DFT results

When In2GaAs3 in Imm2 (on the lattice of In2GaP3) is calculated with PET-MAD-S 1.6 (machine-learned potential), the min. optical phonon freq. at Γ (imag. as negative) is 45.90 1/cm.